Calculated properties

We ran HSE06-D3(BJ)//r²SCAN+rVV10 on the reaction H(g) + F* → HF(g) (abstraction by a radical) at a surface Si atom on F-terminated Si(111) (in-plane supercell area 1.15 nm²) (remark: not checked against measurements) and found that its reaction energy from separated reactants to separated products is -0.36 eV. We ran r2SCAN on a free-standing (0001) slab, 1.07 nm thick, of hexagonal Ru (space group P6_3/mmc, hexagonal) (slab of 5 atomic layers, ordered O adlayer (7.9 atoms/nm²) on the top surface, 300 K, transport along [11-20]) (remark: not checked against measurements) and found that its ballistic conductance per width G/W at -0.2 eV relative to the Fermi level is 16.6 G₀/nm, its ballistic conductance per width G/W at -0.1 eV relative to the Fermi level is 16.2 G₀/nm, its ballistic conductance per width G/W at +0.1 eV relative to the Fermi level is 18.6 G₀/nm and its ballistic conductance per width G/W at +0.2 eV relative to the Fermi level is 19.1 G₀/nm.